First-principles data

crystal, system, method, mean length of the stretching bonds [Å]
α-cristobalite SiO₂(101) with a single-silanol density of 4.9 nm⁻², "band of the O-H stretch of hydrogen-bonded OH bonded to Si (2 modes per cell) at the reacting site before the step Hf-O-H* + GaMe3 → Hf-O-GaMe2* + CH4 (earlier: HfCl4 binds at O-H and loses Cl as HCl, then H2O replaces the grafted group's Cl with OH, releasing HCl (three times)), 1.6 nm² supercell", PBEsol, 1.004